Calculated properties

Within r2SCAN+rVV10, Ba₃F₃Se (space group R-3, No. 148) is found to have a hole effective mass mh* in the (001) plane of 3.7 mₑ and an effective hole mass along the crystallographic c axis of 3.6 mₑ. Br₄Cl₂TcTl₂ (space group C2/m, No. 12) was studied in r2SCAN+rVV10, where its mh at 9° to [001] equals 1.4 mₑ, its m*h,b equals 2.7 mₑ and its hole effective mass at 9 degrees from the direction perpendicular to the bc plane equals 3.0 mₑ. GeS₄Sn₂ (space group P2₁/c, No. 14) was studied in r2SCAN+rVV10, where its hole mass 12° off the a-axis equals 1.1 mₑ, its hole eff. mass (12° from ab-plane normal) equals 1.5 mₑ and its m*h,b equals 2.7 mₑ. Na₂SbSe₄Y (space group P2/m, No. 10) was studied in r2SCAN+rVV10, where its hole mass 9° off the a-axis equals 0.22 mₑ, its hole eff. mass (9° from ab-plane normal) equals 1.1 mₑ and its m*h,b equals 1.2 mₑ. S₃Y₂ (space group R-3c, No. 167) was studied in r2SCAN+rVV10, where its hole effective mass mh* in the (001) plane equals 1.6 mₑ and its effective hole mass along the crystallographic c axis equals 1.3 mₑ. AsAuFr₂ (space group Cmcm, No. 63) was studied in r2SCAN+rVV10, where its a-axis hole effective mass equals 0.50 mₑ, its effective hole mass along the crystallographic c axis equals 1.0 mₑ and its m*h,b equals 2.3 mₑ. Cl₄CuRb (space group P2₁/c, No. 14) was studied in r2SCAN+rVV10, where its a-axis hole effective mass equals 4.6 mₑ, its mh* (⊥ ab plane) equals 10 mₑ and its m*h,b equals 12 mₑ. Within r2SCAN+U, CoO₉P₃ (space group P-1, No. 2) is found to have a hole eff. mass (21° from ab-plane normal) of 6.0 mₑ, a hole effective mass along a direction 9° from [110] of 12 mₑ and a hole effective mass along a direction 20° from [1−10] of 20 mₑ. Within r2SCAN+rVV10, C₄H₆O₃ (space group P2₁/c, No. 14) is found to have an effective hole mass mh parallel to [101] of 5.0 mₑ, a m*h,b of 12 mₑ and a hole effective mass along a direction 15° from [10−1] of 23 mₑ. BrI₆U₂ (space group P1, No. 1) was studied in r2SCAN+U, where its hole eff. mass (23° from ab-plane normal) equals 10 mₑ, its hole mass 23° off the a-axis equals 25 mₑ and its hole effective mass along a direction 11° from [1−11] equals 35 mₑ. Within r2SCAN+rVV10, SSeSr₂ (space group P4/nmm, No. 129) is found to have a hole effective mass mh* in the (001) plane of 0.60 mₑ and an effective hole mass along the crystallographic c axis of 3.0 mₑ. Within r2SCAN+rVV10, C₁₂H₁₂HgI₂N₂ (space group P-1, No. 2) is found to have a hole mass 5° off the a-axis of 3.1 mₑ and a hole eff. mass (10° from ab-plane normal) of 21 mₑ. Within r2SCAN+rVV10, AsS₃Tl₃ (space group R3m, No. 160) is found to have a hole effective mass mh* in the (001) plane of 1.3 mₑ and an effective hole mass along the crystallographic c axis of 0.38 mₑ. Within r2SCAN+rVV10, I₆InSrTl₂ (space group R3, No. 146) is found to have a hole effective mass mh* in the (001) plane of 7.0 mₑ and an effective hole mass along the crystallographic c axis of 8.1 mₑ. C₁₄H₁₄B₂N₂O₁₂Pt (space group P-1, No. 2) was studied in r2SCAN+rVV10, where its a-axis hole effective mass equals 0.60 mₑ. Within r2SCAN, Li₄O₅Re (space group P-1, No. 2) is found to have a hole effective mass along a direction 10° from [101] of 6.8 mₑ and an effective mass of holes at 14° to the ac-plane normal of 14 mₑ.